First-principles data

crystal & space group & case & theory & remark & result \\
\hline
L12 trinickel silicide & - & spin-unpolarized & r2SCAN & - & cell volume per atom 10.4 Å^3/atom \\
orthorhombic Ca2 Ge5 La3 & C222$_1$ & - & PBEsol & - & cell volume per atom 25.7 Å^3/atom \\
monoclinic Cu1 Ir1 Si2 & C2/m & - & r2SCAN & - & crystallographic density D$_x$ 9.18 g/cm³; E$_{compound}$ − E$_{competing}$ phases 81 meV/atom; cohesive energy (E$_{coh}$) 5.48 eV atom⁻¹; DOS at the Fermi level 0.19 per eV per atom \\
BeMoO4 & P-3 & no spin & r2SCAN+rVV10 & - & crystallographic density D$_x$ 2.86 g/cm³; cohesive energy (E$_{coh}$) 5.88 eV atom⁻¹ \\
trigonal H2 Mg2 O5 Si1 (10-13) surface & P31m & - & r2SCAN+rVV10 & may be polar & specific surface energy 1.79 J/m² \\
orthorhombic As1 F1 Ti2 & Cmmm & - & r2SCAN+U & - & cell volume per atom 16.6 Å^3/atom \\
rhombohedral Co13 Cu5 Y6 & R-3m & - & PBEsol & - & heat of formation -0.17 eV atom⁻¹ \\
monoclinic O4 Zn5 & Pc & - & r2SCAN & - & heat of formation -1.43 eV atom⁻¹ \\
cubic Cu1 Ga1 Ti6 & F4$_1$32 & - & r2SCAN & - & heat of formation -0.20 eV atom⁻¹ \\
monoclinic Al1 Fe2 Ta1 & Cm & - & r2SCAN & - & crystallographic density D$_x$ 9.71 g/cm³; E$_{compound}$ − E$_{competing}$ phases 86 meV/atom; cohesive energy (E$_{coh}$) 5.42 eV atom⁻¹; DOS at the Fermi level 0.64 per eV per atom \\
Bi2NiSiS6 & P21/c & - & PET-MAD, harmonic, on a structure that the potential relaxed and DFT didn't & - & MLIP-predicted lowest ω$_{opt}$(Γ) (< 0 if imaginary) 34 cm^-1; ML-potential frequency of the top Gamma-point phonon excluding the LO shift 545 cm^-1; minimum phonon frequency over cell-doubling q-points with a machine-learned interatomic potential (negative values denote imaginary frequencies) 21 cm^-1; frequency of the most unstable phonon mode with a machine-learned interatomic potential (negative, or 0 if all modes are stable) 0 cm^-1; MLIP maximum phonon frequency 546 cm^-1; first moment of the normalised phonon DOS from a machine-learned potential 219 cm^-1 \\
Ba2Co2O5 & I41/amd & - & r2SCAN & not an altermagnet & maximum spin polarization of the current over all directions 0.00 %; maximum altermagnetic spin splitting 0.00 eV; average AM spin splitting 0.000 eV \\